## orthorhombic Li3 Na3 Po2 Te1 (#44), +2.25% strain applied along the [001] axis
DFT-PBEsol results
lowest optical phonon at the zone centre (negative if imaginary): 40.80 cm⁻¹
mean electronic relative permittivity: 5.223
long-wavelength refractive index (mean over directions): 2.285

## trigonal As1 Ga4 P2 Sb1 (#156), -1% strain applied along the [1-100] axis
DFT-r2SCAN results
lowest optical phonon at the zone centre (negative if imaginary): 43.94 cm⁻¹

## rhombohedral Sr-Ni-Zn compound SrNiZn2 (#160), in the SrNiCu2 lattice
DFT-HSE06 results
lowest optical phonon at the zone centre (negative if imaginary): 79.54 cm⁻¹

## orthorhombic Pb2 Se1 Te1 (#25)
DFT-PBEsol results
lowest optical phonon at the zone centre (negative if imaginary): -28.05 cm⁻¹